Simulation summary

α-aluminium oxide [R-3c, No. 167], Ca–Cu complex (Ca_Al–Cu_i), charge 0, atom: Ca with 6 O at 2.06 to 2.40 Å, part of the defect by PBEsol ΔSCF on r2SCAN geometries (remark: such values missed their lab check, which had only other elements) → Ca 2p core-level binding energy shift relative to substitutional Ca on the Al site in charge state -1 0.60 eV
monoclinic zirconium oxide, Ca–Ta complex (Ca_Zr–Ta_Zr), charge -1, atom: Ca with 7 O at 2.22 to 2.40 Å, part of the defect by PBEsol ΔSCF on r2SCAN geometries (remark: such values missed their lab check, which had only other elements) → Ca 2p core-level binding energy shift relative to substitutional Ca on the Zr site in charge state -2 0.26 eV
beta-Ga2O3 [C2/m], Ca on Ga's site next to In on Ga's site, charge -1, on the Ga site with 6 O at 1.94 to 2.07 Å, atom: Ca with 6 O at 2.16 to 2.33 Å, part of the defect by r2SCAN ΔSCF (remark: such values missed their lab check, which had only other elements) → Ca 2p core-level binding energy shift relative to substitutional Ca on the Ga site in charge state -1 0.03 eV, Ca 2p initial-state CLS vs. Ca_Ga (q = -1) 0.04 eV, final-state component of the Ca 2p CLS (vs. Ca_Ga with q = -1) -0.01 eV